Simulation summary

According to HSE06 on r2SCAN+rVV10 geometries, zinc blende GaN with As on 4.17% of the anion sites (stress-free, Ga48N46As2 cell) (remark: not checked against measurements) has an energy relative to the wurtzite phase of 19.7 meV per formula unit.
According to DFT (LDA), rock-salt Al₀.₆₇Sc₀.₃₃N co-doped with 8.33 at.% Zn and 8.33 at.% Hf (cation basis) (zero pressure, one Al₂₄Sc₁₆Hf₄Zn₄N₄₈ SQS) (remark: the same calculation in r2SCAN+rVV10 missed its lab check) has an energy relative to the wurtzite phase of -29.2 meV per formula unit.
At the HSE06 on r2SCAN+rVV10 geometries level, layered hexagonal (held flat) Zn0.67Mg0.33O with uncompensated vacancies on 4.17% of the O sites (zero pressure, one Zn₃₂Mg₁₆O₄₆ SQS) (remark: not checked against measurements) shows an energy relative to the wurtzite phase of 75.5 meV per formula unit.
At the HSE06 on r2SCAN+rVV10 geometries level, Mg/W co-doped zinc-blende AlN (25% Mg and 8.33% W, as fractions of cation sites) (zero pressure, one Al₃₂Mg₁₂W₄N₄₈ SQS) (remark: not checked against measurements) shows an energy relative to the wurtzite phase of 4.1 meV per formula unit.